Simulation summary

CH3* → CH2* + H* on Ru/Si-terminated RuSi(110) with the CsCl structure by harmonic transition-state theory on optB88-vdW//rev-vdW-DF2 (remark: the same calculation in rev-vdW-DF2 missed its lab check on barriers) → log₁₀ of the forward rate constant kf (s⁻¹) at 200 °C 4.4, log₁₀ of the forward rate constant kf (s⁻¹) at 300 °C 5.6, log₁₀ of the forward rate constant kf (s⁻¹) at 400 °C 6.5, log10 of the reverse rate constant in s⁻¹ at 300 °C, per site at unit coverages 9.8
Ag, substitutional ruthenium atom by RPBE (remark: the same calculation in PBEsol missed its lab check) → triply degenerate eigenvalue of the elastic dipole tensor (> 0 for dilatation of the crystal) -2.9 eV
gallium zinc oxide (amorphous, 1 Ga per 2 Zn), Ga atom (neighbours O at 1.82, 1.82 and 1.88 Å; H at 1.64 Å; nearest metal Zn at 2.80 Å; 1.64 Å from the defect) at an O vacancy holding two H (charge 0; as two H on metals; the missing O was bonded to 2 Ga and 1 Zn; nearest metals Ga at 1.8 Å, Zn at 2.0 Å, Zn at 2.5 Å, Zn at 2.6 Å and Zn at 3.5 Å) by LAK on r²SCAN geometries (remark: such values missed their lab check; a learned potential made the glass; includes a lasting rearrangement of the glass; the sign means little, as η is near 1) → ⁷¹Ga quadrupole coupling C_Q (eQV_zz/h) 11.9 MHz, EFG asymmetry parameter η 0.97
interstitial H in amorphous In-Ga oxide (In:Ga = 1:5), 180-atom sample no. 6, Fermi level at the conduction band minimum, against ½H2 by HSE06 (relaxed in HSE06) (remark: a learned potential made the glass; not checked against measurements; includes a lasting rearrangement of the glass) → minimum E_form over sites (q = -1, hydroxyl next to 2 trapped electrons) 0.02 eV
Si0.5Ge0.5(100)-(2×1), with one H on each dimer atom, gain peak (mostly the symmetric C-H stretch of CH3 bonded to Si) in the infrared difference spectrum (after less before, reacting groups only, field normal to the surface, 20 cm-1 line width) of the step Si-H* + SiMe3(NMe2) → Si-SiMe3* + HNMe2, 1.2 nm² cell by r²SCAN+rVV10 (remark: one random arrangement of the alloy; the product may have lower forms) → harmonic wavenumber 3007 1/cm
gas-phase dissociation MgCp(SMe)⁺ → MgCp⁺ + SMe by ωB97M-V//ωB97X-D3(BJ) (remark: not checked against measurements) → 0 K dissociation energy 1.70 eV
Ge (space group Fd-3m, #227), [211] tensile deformation with full transverse and shear relaxation by DFT (PBEsol) (remark: the same calculation in r2SCAN missed its lab check) → ideal tensile strength (first maximum of the true stress) 13.2 GPa
insertion reaction MoCl4 + SiCl2 → Mo(SiCl3)Cl3 in the gas phase by ωB97X-D3(BJ) → charge on the molybdenum centre in the product by Hirshfeld partitioning 0.49 e, charge on the silicon centre in the product by Hirshfeld partitioning 0.18 e
dissociative electron capture by Al(SiH3)3 in the gas phase giving Al(SiH3)2 + SiH3⁻ by CCSD(T)//ωB97X-D3(BJ) (remark: not checked against measurements) → 0 K thermochemical threshold energy 1.51 eV
CuCl2(001), reaction Cu* + 2 Cl* + DME(g) → Cu vacancy + CuCl2(DME)(g) (DME = 1,2-dimethoxyethane) at a top Cu atom (originally bonded to 4 Cl), 1.67 nm² cell by r²SCAN+rVV10 (remark: not checked against measurements; a lower magnetic state may exist) → overall energy of reaction per atom etched 2.39 eV
(Li, B) co-doped layered hexagonal ZnO with 16.7% Li and 16.7% B on the cation sites, layers held flat, zero stress, one Zn32Li8B8O48 special quasirandom structure (SQS) by r²SCAN+rVV10 → effective coordination number of Zn 3.8, average bond length of Zn 1.978 Å, effective coordination number of Li 3.6, average bond length of Li 1.956 Å, effective coordination number of B 3.1, average bond length of B 1.407 Å
amorphous HfO2 surface with an OH density of 6.7 nm⁻², reaction O-[C5H13O2Si]* + Hf(NMe2)4 → O-Hf(NMe2)3* + [C5H13O2Si]NMe2* (Hf(NMe2)4 = tetrakis(dimethylamido)hafnium) at a full inhibitor layer of trimethoxy(propyl)silane (bound by Si(nPr)(OMe)3 + H* → SiC5H13O2* + CH4O; 2.5 per nm²), less one molecule per cell,, 1.19 nm² supercell, gas pressure 10 Pa by transition-state theory on rev-vdW-DF2//r²SCAN+rVV10 (remark: not checked against measurements; from a constrained structure, not a true saddle; one patch of a glass that a learned potential made; the true top may be higher; with estimated vibrations) → log10 of the rate constant from the adsorbed state in s⁻¹ at 250 °C -8.1